{"compound": "bare W(110)", "system": "N atom (in C8H24N4Ta; bonded to 2 C and Ta, and to W of the surface; one of 3 alike) of reacted Ta(NMe2)5 (split into C8H24N4Ta (on W) and C2H6N (on W)), coverage 0.88 per nm²", "method": "RPBE ΔSCF on r²SCAN+rVV10 geometries", "remark": "not checked against measurements; other products may be lower", "N 1s BE shift (adsorbate-free surface WF added, ref. avg. of inequivalent N atoms bonded to 2 C and Ta in PDMAT gas) [eV]": 0.49}
{"compound": "α-cristobalite SiO2(101) with 4.9 single silanols per nm²", "system": "N atom (in C6H16MoN3; bonded to H and Mo; accepting an H bond from O) of the adsorbed product of the step O-Mo(NtBu)2(NMe2)* → O-Mo(NtBu)(NMe2)(NH)* + Me2C=CH2 (earlier: Mo(NtBu)2(NMe2)2 binds at O-H and loses NMe2 as HNMe2), coverage 0.61 per nm²", "method": "HSE06 ΔSCF on r²SCAN+rVV10 geometries", "remark": "not checked against measurements; the product may have lower forms", "core-level N 1s binding-energy shift (relative to N bonded to C and Mo in gaseous Mo(NtBu)2(NMe2)2) [eV]": 0.77}
{"compound": "bare NiAl(110)", "system": "N atom (bonded to 2 C and Sn, and to Al of the surface; N-C 1.47 Å, N-Sn 2.24 Å, N-surface Al 2.08 Å) of intact adsorbed Sn(NMe2)4, coverage 1.08 per nm²", "method": "r²SCAN ΔSCF on r²SCAN+rVV10 geometries", "remark": "not checked against measurements; partly dissociated, with a bond stretched by over 18%", "N 1s core-electron binding energy shift (ΔCEBE) relative to N attached to 2 C and one Sn in gaseous TDMASn, corrected by adding the work function of the surface without adsorbates [eV]": 0.10, "N 1s core-level shift in the initial-state approximation, referenced to N with 2 C and one Sn as bonded neighbors in gaseous Sn[N(CH3)2]4, with the pre-adsorption work function added [eV]": 2.22, "final-state (screening) part of the N 1s shift (relative to N bonded to 2 C and Sn in gaseous Sn(NMe2)4, after adding the adsorbate-free surface's work function) [eV]": -2.12}
{"compound": "wurtzite AlN", "system": "Ge dopant on a N site, charge -1, atom: N with 4 Al at 1.85 to 1.90 Å, 3.2 Å from the defect", "method": "HSE06 ΔSCF on r²SCAN geometries", "remark": "such values missed their lab check", "E_B(N 1s) − E_B(N 1s, perfect crystal) [eV]": -0.72}
{"compound": "wurtzite GaN", "system": "Li dopant on a Ga site, charge -2, atom: N with 3 Ga at 1.88 to 1.89 Å and 1 Li at 2.03 Å, 2.0 Å from the defect", "method": "r²SCAN ΔSCF", "remark": "such values missed their lab check", "E_B(N 1s) − E_B(N 1s, perfect crystal) [eV]": -1.76, "initial-state contribution to the N 1s core-level shift relative to the perfect crystal [eV]": -1.86, "final-state term of the N 1s CLS (referenced to the defect-free bulk) [eV]": 0.10}
{"compound": "Mo(110), with half a layer of O in threefold hollows (2×1)", "system": "N atom (in C2H6N; bonded to 2 C, and to 2 Mo of the surface) of reacted ZrCp(NMe2)3 (split into C9H17N2Zr (on Mo and O) and C2H6N (on Mo)), coverage 0.89 per nm²", "method": "r²SCAN ΔSCF on r²SCAN+rVV10 geometries", "remark": "not checked against measurements; other products may be lower", "N 1s core-level shift with respect to N bound to 2 C and Zr in gaseous ZrCp(NMe2)3 after adding the adsorbate-free surface's work function [eV]": 0.43, "initial-state part of the N 1s shift (relative to N bonded to 2 C and Zr in gaseous ZrCp(NMe2)3, after adding the adsorbate-free surface's work function) [eV]": 2.65, "final-state (screening) part of the N 1s shift (relative to N bonded to 2 C and Zr in gaseous ZrCp(NMe2)3, after adding the adsorbate-free surface's work function) [eV]": -2.22}
{"compound": "bare Cu(111)", "system": "N atom (bonded to H and 2 C) of intact adsorbed imidazole, coverage 1.14 per nm²", "method": "PBEsol ΔSCF on r²SCAN+rVV10 geometries", "remark": "not checked against measurements; the hole is probably overscreened in this small cell; a charge-transfer final state, so the main line may lie higher", "core-level N 1s binding-energy shift (relative to N bonded to H and 2 C in gaseous imidazole, after adding the adsorbate-free surface's work function) [eV]": -0.18}
{"compound": "Si3N4 on the polar faces of GaN", "system": "N atom (bonded to 2 Si at 1.74 to 1.78 Å and 1 Ga at 1.83 Å; 3.0 Å from the defect's centre; 1.1 Å into the amorphous Si3N4 from the interface at the Ga face (0001) of GaN) at an N vacancy (charge +3; 1.4 Å into the GaN from the interface at the Ga face (0001) of GaN) in a stack", "method": "HSE06 ΔSCF", "remark": "atoms' shifts narrowly missed their lab check; one small model of the interface; includes this model's interface dipole", "N 1s binding energy minus its average over interior sites of the GaN without the defect [eV]": 1.47}
{"compound": "bare Si(100) slab with p(2×2) dimer buckling", "system": "N atom (bonded to 2 C and Ta; one of 3 alike) of intact adsorbed Ta(NMe2)5, surface coverage 0.85 nm⁻²", "method": "PBEsol ΔSCF on r²SCAN+rVV10 geometries", "remark": "not checked against measurements; partly dissociated, with a bond stretched by over 18%; at best metastable, as a reacted form is lower; less sure, as electrons probably drifted into a level that the hole pulls down", "core-level N 1s binding-energy shift (relative to N bonded to 2 C and Ta in gaseous Ta(NMe2)5, 1.45, 1.45 and 2.04 Å from its heavy neighbours) [eV]": 1.87}
{"compound": "SiO2/Si3N4", "system": "N atom (bonded to 1 H at 1.03 Å and 3 Si at 1.81 to 2.06 Å; 4.8 Å from the defect's centre; 3.2 Å into the amorphous Si3N4 from the interface) at an N vacancy (charge +1; 5.8 Å into the amorphous Si3N4 from the interface) in a stack", "method": "r²SCAN ΔSCF on HSE06 geometries", "remark": "atoms' shifts narrowly missed their lab check; one small model of the interface; atoms move off their sites", "N 1s CLS vs. mean BE inside defect-free a-Si3N4 [eV]": 2.50}
{"compound": "SiO2/GaN system (polar GaN orientations)", "system": "N atom (bonded to 4 Ga at 1.91 to 2.08 Å; 2.3 Å from the defect's centre; 3.3 Å into the GaN from the interface at the N face (000-1) of GaN) at interstitial H (charge -1; 2.0 Å into the GaN from the interface at the N face (000-1) of GaN) in a stack", "method": "r²SCAN ΔSCF on HSE06 geometries", "remark": "atoms' shifts narrowly missed their lab check; one small model of the interface", "N 1s binding energy minus its average over interior sites of the GaN without the defect [eV]": -0.68}
{"compound": "uncovered (0001) face of ruthenium", "system": "N atom (bonded to N) of intact adsorbed N2, surface coverage 0.99 nm⁻²", "method": "r²SCAN ΔSCF on r²SCAN+rVV10 geometries", "remark": "not checked against measurements", "N 1s core-level shift vs. N-bonded N in gaseous N2 (adsorbate-free surface work function added to the binding energy) [eV]": -6.17, "initial-state N 1s CLS vs N bonded to N in N2(g), with the adsorbate-free surface work function Φ added [eV]": -0.02, "final-state contribution ΔE_final to the N 1s BE shift from N bonded to a neighboring N in gaseous N2 (vacuum-referenced by adding the adsorbate-free surface's work function) [eV]": -6.15}
{"compound": "a-InGaZnO4 functionalized with OH at 6.9 groups/nm²", "system": "N atom (in H8NSi3; bonded to 3 Si) of reacted trisilylamine (split into H8NSi3 (on O) and H (on Ga)), surface coverage 0.86 nm⁻²", "method": "PBEsol ΔSCF on r²SCAN+rVV10 geometries", "remark": "not checked against measurements; one small patch, and a learned potential made the glass; the surface is metastable, as it has a lower form; other products may be lower", "N 1s binding energy shift relative to N bonded to 3 Si in gas-phase SiH3(NSi2H6) [eV]": -1.26}
{"compound": "β-N4Si3", "system": "B–P complex (B_Si–P_Si), charge 0, atom: N with 1 P at 1.63 Å, 1 Si at 1.76 Å and 1 B at 1.77 Å, 1.6 Å from the defect", "method": "PBEsol ΔSCF on r²SCAN geometries", "remark": "such values missed their lab check", "N 1s BE shift referenced to the same crystallographic site in the pristine host [eV]": 0.29, "N 1s BE shift referenced to the mean over N sites in the pristine host [eV]": 0.39}
{"compound": "TiN(111), with a full layer of O in the places of the next N, and H on one O in three", "system": "N atom (in C2H8N, which has no bond to the surface; bonded to 2 H and 2 C; donating 2 H bonds to O) of reacted HNMe2 (turned into C2H8N (with H from the slab, with no bond to the surface)), coverage 1.08 per nm²", "method": "r²SCAN ΔSCF on r²SCAN+rVV10 geometries", "remark": "not checked against measurements; an idealized termination; other products may be lower; the hole is probably overscreened in this small cell; a charge-transfer final state, so the main line may lie higher", "core-level N 1s binding-energy shift (relative to N bonded to H and 2 C in gaseous HNMe2, after adding the adsorbate-free surface's work function) [eV]": 1.29, "final-state (screening) part of the N 1s shift (relative to N bonded to H and 2 C in gaseous HNMe2, after adding the adsorbate-free surface's work function) [eV]": -1.98}
{"compound": "bare Ir(111)", "system": "N atom (bonded to N, and to Ir of the surface) of intact adsorbed N2O, coverage 0.98 per nm²", "method": "RPBE ΔSCF on r²SCAN+rVV10 geometries", "remark": "not checked against measurements; at best metastable, as a reacted form is lower", "N 1s core-level shift vs. N-bonded N in gaseous N2O (adsorbate-free surface work function added to the binding energy) [eV]": -5.51}
{"compound": "bare CoSi2(111), ending in a Si-Co-Si trilayer", "system": "N atom (bonded to 2 H and N) of intact adsorbed N2H4, coverage 0.91 per nm²", "method": "RPBE ΔSCF on r²SCAN+rVV10 geometries", "remark": "not checked against measurements", "N 1s core-level shift relative to N bonded to 2 H and one N in gas-phase N2H4 after adding the work function of the adsorbate-free surface [eV]": -1.04}
{"compound": "Si3N4 on (111)-oriented Si", "system": "N atom (bonded to 1 H at 1.02 Å and 3 Si at 1.82 to 1.88 Å; 5.2 Å into the amorphous Si3N4 from the interface) in a stack", "method": "HSE06 ΔSCF", "remark": "atoms' shifts narrowly missed their lab check; one small model of the interface", "N 1s binding energy shift relative to the average inside the amorphous Si3N4 [eV]": 2.08}
{"compound": "hydroxylated m-HfO2(-111) slab with 2.3 singly coordinated and 2.3 bridge-bonded OH groups per nm² of surface", "system": "N atom (in C6H18HfN3; bonded to 2 C and Hf) of the adsorbed product of the step O-H* + HfCp(NMe2)3 → O-Hf(NMe2)3* + CpH, surface coverage 0.76 nm⁻²", "method": "r²SCAN ΔSCF on r²SCAN+rVV10 geometries", "remark": "not checked against measurements; the product may have lower forms", "XPS N 1s chemical shift referenced to N bonded to 2 C and one Hf in gaseous tris(dimethylamido)cyclopentadienylhafnium [eV]": -0.29, "initial-state N 1s binding-energy shift vs. N bound to 2 C and Hf in gas-phase CpHf(NMe2)3 [eV]": 0.49, "final-state component of the N 1s CLS vs N bonded to 2 C and Hf in HfCp(NMe2)3(g) [eV]": -0.78}
{"compound": "monoclinic ZrO2", "space_group": "P21/c", "system": "Ge on Zr's site next to N on O's site, charge -1, on the O site with 4 Zr at 2.15 to 2.27 Å, atom: N with 1 Ge at 1.87 Å and 3 Zr at 2.23 to 2.42 Å, part of the defect", "method": "HSE06 ΔSCF on r²SCAN geometries", "remark": "such values missed their lab check", "N 1s binding energy minus that of nitrogen substituting for oxygen in charge state -1 [eV]": 0.75}
{"compound": "hydroxylated bixbyite In2O3(111), with 3.4 bridging OH per nm²", "system": "N atom (in C9H24HfN3; bonded to 2 C and Hf, and to In of the surface) of the adsorbed product of the step O-H* + Hf(NEtMe)4 → O-Hf(NEtMe)3* + HNEtMe, coverage 0.56 per nm²", "method": "PBEsol ΔSCF on r²SCAN+rVV10 geometries", "remark": "not checked against measurements; the product may have lower forms", "E_B(N 1s) − E_B(N 1s of N bonded to 2 C and one Hf in gaseous TEMAH) [eV]": -0.70}
{"compound": "uncovered (111) face of rhodium", "system": "N atom (bonded to 2 H and C, and to Rh of the surface) of intact adsorbed MeNH2, surface coverage 1.01 nm⁻²", "method": "PBEsol ΔSCF on r²SCAN+rVV10 geometries", "remark": "not checked against measurements", "core-level N 1s binding-energy shift (relative to N bonded to 2 H and C in gaseous MeNH2, after adding the adsorbate-free surface's work function) [eV]": 0.00}
{"compound": "uncovered (0001) face of cobalt", "system": "N atom (in N2; bonded to N) of reacted N2O (split into N2 (on Co) and O (on Co)), surface coverage 1.19 nm⁻²", "method": "r²SCAN ΔSCF on r²SCAN+rVV10 geometries", "remark": "not checked against measurements; other products may be lower", "core-level N 1s binding-energy shift (relative to N bonded to N and O in gaseous N2O, after adding the adsorbate-free surface's work function) [eV]": -8.68, "initial-state part of the N 1s shift (relative to N bonded to N and O in gaseous N2O, after adding the adsorbate-free surface's work function) [eV]": -3.43, "final-state (screening) part of the N 1s shift (relative to N bonded to N and O in gaseous N2O, after adding the adsorbate-free surface's work function) [eV]": -5.25}
{"compound": "hydroxylated wurtzite ZnO(0001), with 5.6 bridging OH per nm²", "system": "N atom (in C6H18HfN3; bonded to 2 C and Hf, and to Zn of the surface; one of 2 alike) of the adsorbed product of the step O-H* + Hf(NMe2)4 → O-Hf(NMe2)3* + HNMe2, coverage 0.92 per nm²", "method": "r²SCAN ΔSCF on r²SCAN+rVV10 geometries", "remark": "not checked against measurements; the slab has an unscreened polarization field; the product may have lower forms", "N 1s core-electron binding energy shift (ΔCEBE) relative to N coordinated by 2 C and one Hf in the free TDMAH molecule [eV]": -2.05, "N 1s binding-energy shift excluding final-state relaxation (reference: N bonded to 2 C and Hf in the gas-phase Hf(NMe2)4 precursor) [eV]": -0.90, "final-state (FS) term of the N 1s CLS vs. N coordinated by 2 C and Hf in a free TDMAH molecule [eV]": -1.15}
{"compound": "pseudomorphic Al0.25Ga0.75N on GaN(0001)", "system": "N atom (bonded to 1 Al at 1.86 Å and 3 Ga at 1.96 to 1.99 Å; 2.4 Å from the defect's centre; 4.1 Å into the Al0.25Ga0.75N from the interface at the N face (000-1) of GaN) at interstitial H (charge -1; 5.4 Å into the Al0.25Ga0.75N from the interface at the N face (000-1) of GaN) in a stack", "method": "r²SCAN ΔSCF on HSE06 geometries", "remark": "atoms' shifts narrowly missed their lab check; one small model of the interface; the alloy is an ordered stand-in", "N 1s chemical shift relative to the same atom in the absence of the defect [eV]": -0.62}
{"compound": "c-BN", "system": "C dopant on a N site, charge -1, atom: N with 4 B at 1.54 to 1.59 Å, 2.6 Å from the defect", "method": "PBEsol ΔSCF on r²SCAN geometries", "remark": "such values missed their lab check", "E_B(N 1s) − E_B(N 1s, perfect crystal) [eV]": -0.83}
{"compound": "amorphous Al2O3 with 7.2 OH per nm²", "system": "N atom (in C6H19AlN3; bonded to 2 C and Al, and to Al of the surface) of reacted Al(NMe2)3 (turned into C6H19AlN3 (with H from the slab, on Al and O)), coverage 0.90 per nm²", "method": "HSE06 ΔSCF on r²SCAN+rVV10 geometries", "remark": "not checked against measurements; one small patch, and a learned potential made the glass; the surface is metastable, as it has a lower form; other products may be lower", "shift in nitrogen 1s binding energy from that of N bonded to 2 C and Al in vapor-phase tris(dimethylamino)aluminum (TDMAA) [eV]": 0.76}
{"compound": "4H-CSi", "system": "N–O complex (N_C–O_i), 4H polytype, charge -1, on the C site with 4 Si at 1.89 Å, atom: N with 4 Si at 1.76 to 2.07 Å and 1 O at 2.23 Å, part of the defect", "method": "PBEsol ΔSCF on r²SCAN geometries", "remark": "such values missed their lab check", "N 1s binding energy minus that of nitrogen substituting for carbon in charge state +1 [eV]": -1.91}
{"compound": "bare Ge(100) slab with p(2×2) dimer buckling", "system": "N atom (bonded to 2 H and C, and to Ge of the surface) of intact adsorbed aniline, surface coverage 0.78 nm⁻²", "method": "PBEsol ΔSCF on r²SCAN+rVV10 geometries", "remark": "not checked against measurements", "N 1s XPS chemical shift vs. N bonded to 2 H and C in gas-phase aniline (C6H5NH2) [eV]": 0.46}
{"compound": "TiO2(001) (anatase, hydroxylated, terminal OH at 4.7 nm⁻²)", "system": "N atom (in C6H6N; bonded to H and C, and to Ti of the surface) of the adsorbed product of the step OH* + aniline → NHPh* + H2O, surface coverage 0.78 nm⁻²", "method": "HSE06 ΔSCF on r²SCAN+rVV10 geometries", "remark": "not checked against measurements; the real surface's full reconstruction is left out; the product may have lower forms", "N 1s XPS chemical shift vs. N bonded to 2 H and C in gas-phase aniline (C6H5NH2) [eV]": -2.24}